Computed values

Q: What does LAK with a full core hole on r2SCAN geometries give for an O atom (neighbours Zn at 2.02 Å (which has 4 O), In at 2.13 Å (5 O), In at 2.14 Å (6 O), In at 2.27 Å (6 O)) in amorphous InGaZnO4 (defect-free, quenched sample 2, 1 eV broadening, energy scale calibrated to ZnO's measured peak) (remark: such values missed their lab check; a learned potential made the glass)?
A: The O K-edge onset energy (σ = 0.25 Mb) is 531.80 eV, the intensity-weighted mean energy of the O K-edge absorption (528–548 eV) is 538.26 eV, the photon energy of the 1st of 5 absorption maxima at the oxygen K edge is 533.2 eV, the energy position of oxygen K-edge XANES peak 2 of 5 is 535.3 eV, the O K-edge XAS peak energy E$_{peak}$ (3rd of 5) is 537.1 eV and the O K-edge XAS peak position (4th of 5 peaks) is 542.5 eV.